## Rb2SrCaAs2 (No. 115)
PET-OMat-S (machine-learned potential) results
elastic constant C44: 5.29 GPa
Poisson's ratio (Hill average): 0.292
longitudinal speed of sound in a polycrystal: 3.090 km/s
transverse speed of sound in a polycrystal: 1.673 km/s
elastic Debye temperature: 165.1 K

## OsMnSn4 (No. 97)
SevenNet-0 (machine-learned potential) results
elastic constant C44: 3.63 GPa
highest zone-centre vibration of the computed cell: 140.1 cm⁻¹
Poisson's ratio (Hill average): 0.440
longitudinal speed of sound in a polycrystal: 2.977 km/s
transverse speed of sound in a polycrystal: 0.978 km/s
elastic Debye temperature: 121.2 K

## SrPtSi2Ge (No. 107)
PET-OMAD-S (machine-learned potential) results
elastic constant C44: 45.46 GPa
highest zone-centre vibration of the computed cell: 339.6 cm⁻¹
Poisson's ratio (Hill average): 0.304
longitudinal speed of sound in a polycrystal: 4.523 km/s
transverse speed of sound in a polycrystal: 2.400 km/s
elastic Debye temperature: 300.1 K